First-principles data

At the PBEsol on HSE06 geometries level, a substitutional vanadium impurity at the Si site in 4H-carborundum (4H polytype, charge 0, spin 1/2, on the quasi-cubic site of Si, about Cs symmetry, nucleus: C with 3 Si at 1.86 to 1.89 Å and 1 V at 1.95 Å, 1.95 Å from the atom with the most spin, mean of 3 alike) (remark: a mean over unlike nuclei or directions; not a gapped ground state in this method) shows an isotropic ¹³C hyperfine coupling a of -14.3 MHz, an axial ¹³C hyperfine coupling b (A∥ = a + 2b) of 0.38 MHz and a net spin on the atom (in its Voronoi cell) of -0.004 electrons.
According to DD-PBE0 on HSE06 geometries, a Ge<sub>C</sub>-O<sub>C</sub> pair in cubic diamond (carbon) (charge +1, spin 1/2, about Cs symmetry, nucleus: C with 4 C at 1.48 to 1.55 Å, 1.48 Å from the atom with the most spin, mean of 2 alike) has an isotropic ¹³C hyperfine coupling a of -24.9 MHz, an axial ¹³C hyperfine coupling b (A∥ = a + 2b) of 1.52 MHz and a net spin on the atom (in its Voronoi cell) of 0.003 electrons.